Calculations on Sb substituting for Mg in Mg2Cd3STe4 in Cm (1 in 6) with GGA-PBEsol yield a net μ_spin per cell of 0.998 Bohr magnetons and a largest atomic spin magnetic moment of 0.247 Bohr magnetons.
Calculations on Ni substituting for Li in a sheet of LiH2N (8.33% Ni) with PBEsol+SOC yield a net μ_spin per cell of 0.994 Bohr magnetons, a largest atomic spin magnetic moment of 0.905 Bohr magnetons and a maximum absolute site-resolved orbital moment m_orb of 0.235 Bohr magnetons.
With r²SCAN+D3(BJ)-ATM, we obtain for neutral sodium on the palladium site (NaPd) in Lu1 Na1 O8 Pd6 in Pm-3 (32-atom cell) (remark: doubtful: the moment doesn't fit the electron count, so bands are partly filled on this k-mesh) a net μ_spin per cell of 0.520 Bohr magnetons and a largest atomic spin magnetic moment of 0.057 Bohr magnetons.
Calculations on sulfur-site chlorine (ClS) in P1 S1 U1 in P4/nmm (1 in 8) with HSE yield a net μ_spin per cell of 19.41 Bohr magnetons and a largest atomic spin magnetic moment of 2.497 Bohr magnetons.
Calculations on a neutral vacant oxygen site (VO) (site 3 of 4) in Cr1 Mg1 O7 P2 in C2 (33-atom cell) with TASK yield a net μ_spin per cell of 12 Bohr magnetons and a largest atomic spin magnetic moment of 3.881 Bohr magnetons.
With rSCAN, we obtain for selenium-site bismuth (BiSe) in K1 Li2 Sb1 Se4 in I-42m (1 in 16) (remark: doubtful) a net μ_spin per cell of 0.333 Bohr magnetons and a largest atomic spin magnetic moment of 0.139 Bohr magnetons.
Calculations on a neutral vacant selenium site (VSe) in a sheet of S4 Se2 Sn3 (36-atom cell) with MS-PBEl (remark: doubtful) yield a net μ_spin per cell of 0.500 Bohr magnetons and a largest atomic spin magnetic moment of 0.034 Bohr magnetons.
With vdW-DF2, we obtain for a neutral vacant manganese site (VMn) (site 1 of 2) in Bi2 Mn1 Sr1 in C2 (32-atom cell) (remark: doubtful: the moment doesn't fit the electron count, so bands are partly filled on this k-mesh) a net μ_spin per cell of 3.254 Bohr magnetons and a largest atomic spin magnetic moment of 3.508 Bohr magnetons.